Within a photodiode's simulation (drift-diffusion, with HSE06's gap and AMSET on r2SCAN's bands), InGa3N4 (P-43m) is found to have a photodiode quantum efficiency (QE) at 670 nm of 0.00 %.